Calculated properties

DFT (r2SCAN) run on Gd2OSe2 (Pnma) finished: 5d-projected electron count per Gd site in the occupied bands = 1.5, occupied Gd 5d band center relative to the valence band maximum = -2.86 eV, 4f-projected electron count per Gd site in the occupied bands = 7.1, occupied Gd 4f band center relative to the valence band maximum = -4.27 eV, 2p-projected electron count per O site in the occupied bands = 4.8, occupied O 2p band center relative to the valence band maximum = -3.39 eV
r2SCAN+rVV10 run on NaCl-type YSb finished: 4d-projected electron count per Y site in the occupied bands = 2.0, 5s-projected electron count per Sb site in the occupied bands = 1.5, centroid of the occupied Sb 5s PDOS (EF = 0) = -9.11 eV, 5p-projected electron count per Sb site in the occupied bands = 3.9, centroid of the occupied Sb 5p PDOS (EF = 0) = -2.26 eV